{"formula": "YRu₄Si₂", "sg": "No. 136", "xc": "r2SCAN", "Re(ε) at 633 nm": 3.1, "Im(ε) at 633 nm": 34}
{"formula": "CaRhAuSi₂", "sg": "No. 119", "xc": "r2SCAN", "Re(ε) at 633 nm": -6.4, "Im(ε) at 633 nm": 9.9}
{"formula": "MgNi4Sb", "sg": "F-43m", "xc": "r2SCAN", "Re(ε) at 633 nm": -5.6, "Im(ε) at 633 nm": 25}
{"formula": "Mg₂Pd₂AgZn₅", "sg": "No. 127", "xc": "r2SCAN", "Re(ε) at 633 nm": -21, "Im(ε) at 633 nm": 13}
{"formula": "Ca₅RhAg₄", "sg": "No. 123", "xc": "r2SCAN", "Re(ε) at 633 nm": -9.1, "Im(ε) at 633 nm": 8.2}
{"formula": "MnCo₂Ru", "sg": "No. 123", "xc": "r2SCAN", "Re(ε) at 633 nm": 1.4, "Im(ε) at 633 nm": 51}
{"formula": "HoNiB₄", "sg": "No. 139", "xc": "r2SCAN", "Re(ε) at 633 nm": 1.0, "Im(ε) at 633 nm": 18}
{"formula": "Sc₆CO₂N₃", "sg": "No. 12", "xc": "r2SCAN", "Re(ε) at 633 nm": 5.9, "Im(ε) at 633 nm": 1.5}
{"formula": "AlGe", "sg": "No. 36", "xc": "r2SCAN", "Re(ε) at 633 nm": 12, "Im(ε) at 633 nm": 9.0}
{"formula": "Li₁₃Cd₃", "sg": "No. 38", "xc": "r2SCAN", "Re(ε) at 633 nm": -11, "Im(ε) at 633 nm": 4.1}
{"formula": "YPdSn", "sg": "No. 62", "xc": "r2SCAN", "Re(ε) at 633 nm": 0.86, "Im(ε) at 633 nm": 14}
{"formula": "BaLaAg5Al5", "sg": "Pmmm", "xc": "r2SCAN", "Re(ε) at 633 nm": -4.6, "Im(ε) at 633 nm": 23}
{"formula": "Hf₃Cu₂Ge₃", "sg": "No. 63", "xc": "r2SCAN", "Re(ε) at 633 nm": 4.5, "Im(ε) at 633 nm": 20}
{"formula": "LaNi₄ZnGa₂", "sg": "No. 166", "xc": "r2SCAN", "Re(ε) at 633 nm": -8.7, "Im(ε) at 633 nm": 17}
{"formula": "LuCu₆O₈Br", "sg": "No. 225", "xc": "r2SCAN", "Re(ε) at 633 nm": 3.8, "Im(ε) at 633 nm": 6.9}
{"formula": "Ta₃Mo₂B₆", "sg": "No. 65", "xc": "r2SCAN", "Re(ε) at 633 nm": -3.3, "Im(ε) at 633 nm": 20}
{"formula": "Sc4Sb2O", "sg": "I4/mmm", "xc": "r2SCAN", "Re(ε) at 633 nm": 1.5, "Im(ε) at 633 nm": 7.3}
{"formula": "Ca₂MgPd₅Zn₂", "sg": "No. 127", "xc": "r2SCAN", "Re(ε) at 633 nm": -8.7, "Im(ε) at 633 nm": 12}
{"formula": "Ta₃V₃Rh₂", "sg": "No. 25", "xc": "r2SCAN", "Re(ε) at 633 nm": -6.8, "Im(ε) at 633 nm": 43}
{"formula": "ordered Li₂PtCd₀.₅Zn₀.₅", "sg": "No. 115", "xc": "r2SCAN", "Re(ε) at 633 nm": -14, "Im(ε) at 633 nm": 12}
{"formula": "YAu2Ga3", "sg": "C2/m", "xc": "r2SCAN", "Re(ε) at 633 nm": -1.1, "Im(ε) at 633 nm": 26}
{"formula": "MgTi2Ir2", "sg": "P4/mbm", "xc": "r2SCAN", "Re(ε) at 633 nm": 11, "Im(ε) at 633 nm": 23}
{"formula": "Ti₂Ta₂Mo₃", "sg": "No. 12", "xc": "r2SCAN", "Re(ε) at 633 nm": -2.5, "Im(ε) at 633 nm": 23}
{"formula": "CoPtSn₄", "sg": "No. 166", "xc": "r2SCAN", "Re(ε) at 633 nm": 1.7, "Im(ε) at 633 nm": 29}
{"formula": "Pt8AuB5", "sg": "C2/m", "xc": "r2SCAN", "Re(ε) at 633 nm": 2.2, "Im(ε) at 633 nm": 20}
{"formula": "Ba₂CaPdO₆", "sg": "No. 225", "xc": "r2SCAN", "Re(ε) at 633 nm": 2.6, "Im(ε) at 633 nm": 0.04}
{"formula": "YbIr", "sg": "No. 221", "xc": "r2SCAN", "Re(ε) at 633 nm": -8.5, "Im(ε) at 633 nm": 12}
{"formula": "La₂SiAs", "sg": "No. 63", "xc": "r2SCAN+rVV10", "Re(ε) at 633 nm": 7.5, "Im(ε) at 633 nm": 10}
{"formula": "Sc₆SiP₂Te₃", "sg": "No. 12", "xc": "r2SCAN", "Re(ε) at 633 nm": 6.4, "Im(ε) at 633 nm": 12}
{"formula": "Sr2TaNb4O9", "sg": "P4/mmm", "xc": "r2SCAN", "Re(ε) at 633 nm": 4.0, "Im(ε) at 633 nm": 7.4}
{"formula": "ScPd₂Al", "sg": "No. 123", "xc": "r2SCAN", "Re(ε) at 633 nm": -5.8, "Im(ε) at 633 nm": 6.9}
{"formula": "Sc₃PtCu₂In₃", "sg": "No. 189", "xc": "r2SCAN", "Re(ε) at 633 nm": -3.0, "Im(ε) at 633 nm": 23}